Ag2Ba4Ga in R-3m | vdW-DF3-opt1 | density of states within about 0.4 eV of the Fermi level 0.842 states/eV per atom
Ba6NNa16 in Im-3m, neutral Ba_Na (8-fold site), 46-atom supercell | r²SCAN | density of states within about 0.4 eV of the Fermi level 0.761 states/eV per atom
Nb6Co5Rh in C2/m | GAM | density of states within about 0.4 eV of the Fermi level 1.142 states/eV per atom
Cu2GeHgSe2Te2 in C2, Cd_Hg, site fraction 1/4 | vdW-DF3-opt2 | density of states within about 0.4 eV of the Fermi level 0.160 states/eV per atom
Ag5MgPd6 in C2/m | r²SCAN | density of states within about 0.4 eV of the Fermi level 0.401 states/eV per atom
In3Al3N4As2 in Cm | DFT-LDA | density of states within about 0.4 eV of the Fermi level 0.096 states/eV per atom
AgAl3Ti in R3m, neutral Al_Ti, 35-atom supercell | GGA-PBEsol | density of states within about 0.4 eV of the Fermi level 0.497 states/eV per atom
BaO3Sc in Pm-3m, Hf_Sc, site fraction 1/8 | SG4 | density of states within about 0.4 eV of the Fermi level 0.924 states/eV per atom
TaW2Mo2Si10 in I4/mmm | r²SCAN+rVV10 | density of states within about 0.4 eV of the Fermi level 0.156 states/eV per atom
BaGa in I4/mmm, Sn_Ga, 25% Sn doping | HSE (remark: doubtful: the cells may differ in a second way, such as a distortion that only some of them made, so their differences needn't come from the stated change) | density of states within about 0.4 eV of the Fermi level 0.502 states/eV per atom
HfRhRuZr in F-43m, neutral Hf_Zr, 32-atom supercell | r²SCAN | density of states within about 0.4 eV of the Fermi level 0.732 states/eV per atom
Cr3Si-type Nb3Si, Mg_Nb, site fraction 1/24 | HSE | density of states within about 0.4 eV of the Fermi level 0.686 states/eV per atom
Ge2NbSb2Zr in P4mm, neutral Zr_Ge, 24-atom supercell | GGA-PBEsol | density of states within about 0.4 eV of the Fermi level 0.390 states/eV per atom
Fe3GaNi4 in I4/mmm, neutral Ni_Ga, 32-atom supercell | r²SCAN | density of states within about 0.4 eV of the Fermi level 0.600 states/eV per atom | spin polarisation near the Fermi level -50.32 % | net spin moment of the cell 46.07 μB | largest spin moment on one atom 3.072 μB
GaGeMn in P4/nmm, Cd_Mn, site fraction 1/8 | GGA-PBEsol | density of states within about 0.4 eV of the Fermi level 0.585 states/eV per atom | spin polarisation near the Fermi level -32.52 % | net spin moment of the cell 10.63 μB | largest spin moment on one atom 2.197 μB
AuIr3Y4 in P4/mmm, Ta_Y (13-fold site), 6.25% Ta doping | OFR2 | density of states within about 0.4 eV of the Fermi level 0.552 states/eV per atom
PtAg2Hg2Cu3 in Pmmm | r²SCAN-L | density of states within about 0.4 eV of the Fermi level 0.303 states/eV per atom
AlCa2Zn3 in Cm, Ag_Zn (site 1 of 3), 8.33% Ag doping | HSE | density of states within about 0.4 eV of the Fermi level 0.393 states/eV per atom
Au2Ba6IrPt in R3, neutral Pt_i, 30-atom supercell | SG4 | density of states within about 0.4 eV of the Fermi level 0.605 states/eV per atom
Se3Sn2Te3Zr in Cm | r²SCAN+D3(BJ) | density of states within about 0.4 eV of the Fermi level 0.189 states/eV per atom
CoFeHfSi2 in I-4m2, neutral V_Fe, 25-atom supercell | HSE | density of states within about 0.4 eV of the Fermi level 0.294 states/eV per atom
Ag5Al6 in C2/m, Ge_Al (next to 2 Ag and 10 Al), site fraction 1/18 | GGA-PBEsol | density of states within about 0.4 eV of the Fermi level 0.292 states/eV per atom
Cu5Sb in C2/m, Bi_Sb, site fraction 1/6 | r²SCAN | density of states within about 0.4 eV of the Fermi level 0.263 states/eV per atom
PdRh2Se4 in Fd-3m, Ru_Rh, 12.5% Ru doping | r²SCAN+rVV10 | density of states within about 0.4 eV of the Fermi level 0.537 states/eV per atom